Computed values

| Compound | Symmetry | System | Functional | Result |
|---|---|---|---|---|
| ilmenite-type zinc metasilicate | R-3 | Si-site Ir, 1 in 8 | LDA | net spin magnetisation per cell 1 Bohr magnetons; maximum local spin moment 0.561 Bohr magnetons |
| Fe2Nb | Fd-3m | Fe-site Mo, 1 in 16 | rVV10 | electronic DOS in a window of about ±0.4 eV centered on the Fermi energy 1.320 states/eV per atom; spin polarization near EF -4.26 %; net spin magnetisation per cell 11.32 Bohr magnetons; maximum local spin moment 1.017 Bohr magnetons |
| Cu2InAlSe4 | I-42m | (100) surface, 14.2 Å film | PBEsol | theoretical band-gap energy 0.4 eV |
| InAgZr2 | P4/mmm | Ag-site Cu, 1 in 8 | r2SCAN | electronic DOS in a window of about ±0.4 eV centered on the Fermi energy 0.761 states/eV per atom |
| Ru3Sc4Si | - | (110)-oriented film, about 9 Å thick (on the ordered crystal's own axes), with Ni for the outermost Ru | HSE06 | WF 3.9 eV |
| ZnSc2Mg | P4/mmm | neutral Sc antisite on the Zn site, 32-atom cell, from the pure elements | PBEsol | E_form 1.5 eV |
| Ti4N5(100) slab | I4/m | 9.9 Å film | HSE06 | electronic DOS in a window of about ±0.2 eV centered on the Fermi energy 0.128 states/eV per atom |
| K4Ag2Au2Se3S | Imm2 | - | PBEsol | formation energy per atom -0.7 eV atom⁻¹ |